## AlGa3S4F4 (P3m1)
rVV10 results
mean electron effective mass: 0.28 electron masses

## SiGeC2 (No. 8)
GFN1-xTB (tight binding) results
mean electron effective mass: 0.57 electron masses